Computed values

Task: estimate the DFT (r2SCAN) result for substitutional As on Si sites at the (110) twin boundary of MnP-type NiSi (one impurity atom per 0.68 nm²) (remark: not checked against measurements).
Answer: segregation energy from a substitutional site in bulk NiSi (negative if bound) (most stable site) -0.16 eV